Computed values

Crystal & Space group & Case & Theory & Remark & Result \\
\hline
GeC₃Si₁₂ & #119 & - & GGA-PBEsol & - & formation energy 0.3 eV per atom \\
Co₂CuS₄ & #141 & neutral Co-on-Cu antisite, 28-atom cell & DFT-LDA & - & density of states within about 0.4 eV of the Fermi level 0.553 states/eV per atom \\
ordered ZnS₀.₆Se₀.₄ & #8 & neutral missing S atom (site 2 of 3), 30-atom cell, from the pure elements & AM05 & doubtful: it includes the strain energy of another functional's geometry & formation energy 3.5 eV \\
BiNa₃(110) surface & #225 & 16.1 Å film & HSE & - & electron affinity 3.3 eV \\
BiSbS₂I₂ & #31 & - & PBE+D3 & doubtful & hole mass (harmonic mean over directions) 0.675 m_e \\
ZrPtSi2 & Pmn21 & (100) surface, 6.1 Å film & GGA-PBEsol & - & surface energy 1.4 J/m² \\
VMoS₄ & #187 & neutral missing Mo atom, 24-atom cell & PBE+D3(BJ) & - & density of states within about 0.4 eV of the Fermi level 0.617 states/eV per atom; spin polarisation near the Fermi level -9.23 %; largest spin moment on one atom 0.667 μB \\
VTaN₂(100) surface & #44 & 4.3 Å film & r2SCAN+rVV10 & - & theoretical band gap 0.0 eV \\
Al₂ScYO₆ & #155 & - & GW (G0W0@PBE) & - & theoretical band gap 6.4 eV \\
AlSb(110) surface & - & 8.7 Å film & RPBE & doubtful: it includes the strain energy of another functional's geometry & surface energy 0.4 J/m² \\
Al₂InP₃ & #119 & neutral Al self-interstitial, 30-atom cell & DFT-LDA & - & largest shift of a host atom 0.132 Å \\
willemite-II Si3N4 & I-43d & Ga substituting for Si, 1 in 12 & GGA-PBEsol & - & substitution energy 3.1 eV \\